Ge₃Si (space group P3m1), ε_biax = -1% in the (0001) plane by Tersoff (force field) -> E(ε) − E(0) 2.687 meV atom⁻¹, half-trace of the in-plane stress tensor (compression negative) -1.992 GPa
9R perovskite barium metasilicate, uniaxial [11̄00] strain of -4.5% by r2SCAN -> E(ε) − E(0) 19.50 meV atom⁻¹, uniaxial stress σ (positive in tension) -12.02 GPa